Relaxed structures from a DFT study of the aqueous cleavage of the Si-O bond of Si(CH2CH2CF3)(OH)2-OSiH3 (a cluster model of a low-k film or a silane's monolayer) by water (helped by H3PO4); 3 further explicit waters

They can include metastable forms and fragments. Learned potentials proposed many of the starting structures.

The reactants' complex (3 C, 3 F, 20 H, 11 O, 1 P and 2 Si atoms, singlet), relaxed in B3LYP-D4 in a continuum of water:
40
pbc="F F F"
O -0.901 0.464 1.074
Si -0.94 0.3 -0.568
O 0.527 0.752 -1.185
C -2.206 1.455 -1.275
C -3.579 1.573 -0.599
C -4.391 0.303 -0.577
F -4.549 -0.246 -1.805
F -3.837 -0.664 0.198
F -5.636 0.51 -0.087
O -1.16 -1.255 -0.968
Si -1.506 -2.856 -0.881
O -0.233 -1.723 2.355
O 2.786 0.708 2.19
P 2.256 2.108 1.715
O 2.322 2.131 0.133
O 0.737 2.228 2.111
O 3.051 3.201 2.308
O 4.365 0.723 -1.319
O 2.19 -1.577 1.085
O 2.381 -1.093 -1.568
H -0.706 -0.359 1.62
H 1.156 0.017 -1.436
H -2.321 1.215 -2.345
H -1.743 2.456 -1.248
H -3.484 1.899 0.447
H -4.198 2.32 -1.12
H -2.254 -3.165 0.358
H -2.326 -3.224 -2.06
H -0.239 -3.624 -0.901
H -0.072 -1.581 3.3
H 0.663 -1.79 1.945
H 2.514 -0.139 1.705
H 1.59 1.643 -0.367
H 0.096 1.548 1.727
H 5.101 0.441 -0.754
H 3.816 1.301 -0.75
H 2.866 -2.222 1.343
H 2.231 -1.524 0.095
H 2.436 -1.722 -2.303
H 3.2 -0.532 -1.592

The products' complex (3 C, 3 F, 20 H, 11 O, 1 P and 2 Si atoms, singlet), relaxed in B3LYP-D4 in a continuum of water:
40
pbc="F F F"
O -1.452 -0.635 -0.053
Si -0.314 -1.063 -1.176
O 1.195 -0.789 -0.547
C -0.608 -0.072 -2.711
C -0.888 1.41 -2.43
C -1.035 2.24 -3.68
F 0.079 2.235 -4.451
F -2.048 1.818 -4.476
F -1.293 3.539 -3.393
O 2.074 1.593 0.121
Si 2.483 2.991 -0.662
O 1.608 -2.066 1.686
O 0.066 -0.675 3.114
P 0.05 0.832 2.917
O 1.37 1.475 2.619
O -1.043 1.216 1.827
O -0.505 1.549 4.234
O -0.023 -3.963 0.968
O -1.847 -2.275 2.033
O -0.397 -2.666 -1.495
H -1.718 -1.304 0.635
H 1.51 0.145 -0.374
H -1.458 -0.522 -3.251
H 0.278 -0.182 -3.358
H -0.08 1.877 -1.847
H -1.817 1.541 -1.856
H 3.721 3.577 -0.09
H 1.392 3.994 -0.567
H 2.704 2.627 -2.079
H 1.57 -1.561 0.805
H 1.009 -1.498 2.329
H -1.352 1.197 4.56
H 1.822 1.599 1.098
H -1.158 0.562 1.08
H 1.091 -2.919 1.501
H -0.815 -3.593 1.43
H -1.26 -1.698 2.584
H -2.692 -2.347 2.502
H 0.03 -4.903 1.198
H -0.248 -3.283 -0.743

The products' complex (3 C, 3 F, 20 H, 11 O, 1 P and 2 Si atoms, singlet), relaxed in B3LYP-D4 in a continuum of water:
40
pbc="F F F"
O 1.084 -1.054 -2.87
Si 0.602 0.125 -1.846
O 1.522 0.062 -0.483
C -1.202 -0.139 -1.518
C -1.72 0.726 -0.363
C -3.201 0.59 -0.122
F -3.575 -0.685 0.175
F -3.617 1.354 0.914
F -3.947 0.955 -1.191
O -0.461 -3.726 -1.059
Si 1.14 -4.119 -1.071
O -1.475 -2.713 1.223
O 1.358 3.304 3.549
P 0.664 2.251 2.581
O 1.008 0.87 3.23
O -0.766 2.597 2.458
O 1.46 2.252 1.222
O 0.883 1.643 -2.458
O 0.821 -1.281 1.795
O 0.807 3.78 -0.696
H 2.018 -1.127 -3.118
H 1.568 0.854 0.1
H -1.36 -1.206 -1.302
H -1.75 0.085 -2.449
H -1.227 0.464 0.584
H -1.539 1.797 -0.539
H 1.396 -5.353 -0.279
H 1.512 -4.372 -2.482
H 1.985 -3.036 -0.511
H -0.715 -2.148 1.496
H -0.862 -3.365 -0.222
H 2.312 3.176 3.693
H 0.908 0.029 2.663
H 1.113 -0.971 0.904
H 0.855 3.113 -1.421
H 0.436 1.895 -3.282
H -2.187 -2.091 1.01
H 1.485 -1.93 2.078
H 1.186 2.949 0.509
H 1.482 4.445 -0.906

An intermediate (3 C, 3 F, 20 H, 11 O, 1 P and 2 Si atoms, singlet), relaxed in B3LYP-D4 in a continuum of water:
40
pbc="F F F"
O -1.099 -0.099 0.738
Si 0.271 0.03 -0.244
O 1.722 -0.63 0.275
C 0.091 0.561 -2.036
C -1.36 0.556 -2.534
C -1.488 0.917 -3.992
F -1.009 2.154 -4.274
F -0.823 0.061 -4.807
F -2.779 0.908 -4.404
O 0.632 1.599 0.479
Si 0.204 3.153 0.117
O 1.194 -2.837 -2.843
O 0.359 -0.57 4.43
P 0.11 0.788 3.891
O 1.281 1.314 2.985
O -1.219 0.965 3.077
O -0.023 1.796 5.103
O -0.356 -3.602 1.077
O 1.495 -2.312 2.555
O -0.187 -1.79 -0.822
H -1.652 -0.888 0.646
H 2.347 0.033 0.605
H 0.692 -0.131 -2.647
H 0.534 1.558 -2.182
H -1.983 1.276 -1.982
H -1.822 -0.435 -2.419
H 0.279 3.942 1.369
H -1.176 3.204 -0.424
H 1.133 3.732 -0.884
H 0.908 -2.434 -3.679
H 2.142 -2.633 -2.786
H -0.146 2.731 4.858
H 1.062 1.46 2.006
H -1.224 0.54 2.15
H -1.228 -3.598 1.502
H 0.266 -3.199 1.741
H 1.661 -1.712 1.796
H 1.102 -1.731 3.245
H -0.26 -2.506 -0.114
H 0.351 -2.171 -1.572

An intermediate (3 C, 3 F, 20 H, 11 O, 1 P and 2 Si atoms, singlet), relaxed in B3LYP-D4 in a continuum of water:
40
pbc="F F F"
O -0.917 0.247 0.259
Si 0.377 -0.163 -0.781
O 1.671 -1.173 -0.359
C 0.379 0.524 -2.536
C -0.995 1.023 -2.996
C -1.021 1.462 -4.438
F -0.16 2.478 -4.697
F -0.696 0.466 -5.299
F -2.248 1.902 -4.815
O 1.277 1.22 0
Si 1.327 2.838 -0.29
O 1.241 -2.917 1.743
O 0.216 -1.049 3.559
P 0.533 0.382 3.292
O 1.823 0.587 2.428
O -0.623 1.181 2.603
O 0.79 1.103 4.672
O -1.073 -3.211 0.665
O -2.237 -1.885 2.563
O -0.589 -1.631 -1.213
H -1.689 -0.336 0.202
H 2.467 -0.678 -0.112
H 0.707 -0.299 -3.192
H 1.127 1.323 -2.655
H -1.334 1.887 -2.404
H -1.761 0.239 -2.898
H 1.683 3.523 0.977
H 0.012 3.341 -0.763
H 2.351 3.168 -1.314
H 1.527 -2.319 1.012
H 0.968 -2.297 2.458
H 1.05 2.04 4.618
H 1.66 0.858 1.449
H -0.809 0.857 1.643
H -0.149 -3.243 1.114
H -0.92 -2.552 -0.156
H -1.415 -1.581 3.019
H -2.709 -2.429 3.212
H -1.642 -2.723 1.355
H -0.2 -2.161 -1.924
